| Compound | Symmetry | Case | measured | Functional | Remark | Result |
|---|---|---|---|---|---|---|
| Mg<sub>4</sub>ZrSiO<sub>8</sub> | No. 12 | - | - | rigid-ion Morse (force field) | without LO-TO splitting | highest phonon wavenumber at q = 0 (without LO–TO splitting) 878 cm-1 |
| Li<sub>3</sub>Sn<sub>2</sub>Bi<sub>2</sub> | No. 12 | - | - | vdW-DF | - | mean atomic volume 27 Å³/atom |
| cubic RbCdF3 | Pm-3m | +0.75% shear strain between [001] and [110] | - | GGA-PBEsol | without LO-TO splitting | highest phonon wavenumber at q = 0 (without LO–TO splitting) 419 cm-1 |
| Zr<sub>2</sub>TiS<sub>6</sub> | No. 12 | - | - | HSE03 | - | calculated band gap 1.0 eV |
| BiRuO<sub>3</sub> | No. 161 | uniaxially strained by +0.75% along [0001] | - | SevenNet-l3i5 (machine-learned potential) | - | elastic strain energy 0.137 meV per atom; tension-positive uniaxial stress 0.456 GPa |
| MgMnGa<sub>2</sub>As<sub>2</sub> | No. 62 | - | - | GGA-PBE | - | unit cell dimension a 15.23 Å; lattice parameter b 3.495 Å; unit-cell parameter c 8.280 Å |
| Pb<sub>2</sub>ZrTiO<sub>6</sub> | No. 25 | - | PbZr0.5Ti0.5O3 (alloy): static permittivity = 1800 | GGA-PBE | - | static ε<sub>r</sub> 145 |
| Ti4AlC2Bi | P-6m2 | - | - | PET-MAD-S 1.6 (machine-learned potential) | - | wavenumber of the lowest-lying optical phonon at the Brillouin zone centre (negative if imaginary) 68.85 cm-1 |
| In<sub>4</sub>AlP<sub>3</sub>Sb<sub>2</sub> | No. 160 | - | - | PET-MAD-S 1.6 (machine-learned potential) | - | mean atomic volume 28 Å³/atom |
| Hf2ZrCN2 | P3m1 | - | - | TPSS | - | density of states within about 0.2 eV of the Fermi energy 0.275 states/eV per atom |
| AlIn | No. 166 | - | - | PET-OMat-S (machine-learned potential) | doubtful: it relaxed to a cell whose proportions differ from the given one's by over 8% | Debye temperature Θ<sub>D</sub> from the average sound velocity 135.8 K |
| Al<sub>2</sub>PAs | No. 156 | (11-20)-plane biaxial strain: -4.5% | - | r²SCAN | - | hole effective mass (harmonic mean over directions) 0.419 m_e; elastic strain energy 46.24 meV per atom; half-trace of the in-plane stress tensor (compression negative) -7.439 GPa |
| In<sub>2</sub>MoO<sub>6</sub> | No. 162 | - | - | vdW-DF-C09 | - | calculated E<sub>g</sub>^dir 1.968 eV |
| ZnPb<sub>3</sub>O<sub>4</sub> | No. 99 | +1% axial strain along [100] at fixed cross-section | - | PBE+D3(BJ) | - | static ε<sub>r</sub> 16 |
| Pd<sub>2</sub>GeSi | No. 26 | (001)-plane biaxial strain: +3% | - | rev-vdW-DF2 | - | density of states within about 0.2 eV of the Fermi energy 0.284 states/eV per atom |
| Hf<sub>2</sub>Si<sub>3</sub>C<sub>5</sub> | No. 156 | - | - | HSE06@PBE | - | calculated band gap 2.0 eV |
| EuSrTi<sub>2</sub>O<sub>6</sub> | No. 121 | - | - | GGA-PBEsol | - | mean atomic volume 12 Å³/atom |
| AgIn<sub>5</sub>Te<sub>8</sub> | No. 5 | at 3 gigapascals | - | GGA-PBEsol | - | mean atomic volume 31 Å³/atom |
| Hg<sub>2</sub>AsI | No. 160 | - | - | r²SCAN+D3(BJ) | doubtful: it includes the strain energy of another functional's geometry | ΔH<sub>f</sub> -0.2 eV atom⁻¹ |
| BiO2 | P42/mnm | started as rutile | - | WC | - | density of states within about 0.4 eV of the Fermi energy 0.361 states/eV per atom |
| La<sub>2</sub>ScAlO<sub>6</sub> | No. 12 | - | - | GGA-PBEsol | - | m<sub>e</sub>* 0.89 m_e |
| Ni3Cu3Sn2 | Amm2 | - | - | r²SCAN | - | density of states within about 0.2 eV of the Fermi energy 0.501 states/eV per atom |
| CsAu<sub>3</sub>S<sub>2</sub> | No. 164 | - | - | PET-OMAD-S (machine-learned potential) | - | ΔH<sub>f</sub> -0.4 eV atom⁻¹ |
| GaBNSb | No. 160 | - | - | rev-vdW-DF2 | - | ΔH<sub>f</sub> 0.0 eV atom⁻¹ |